Task: estimate the BEEF-vdW result for Fe3Co (P2/m, monoclinic) (remark: without LO-TO splitting).
Answer: top optical phonon 304 cm-1

Q: What does SevenNet-l3i5 (machine-learned potential) give for Ti6NO (R-3, rhombohedral) (remark: without LO-TO splitting)?
A: The top optical phonon is 476 cm-1.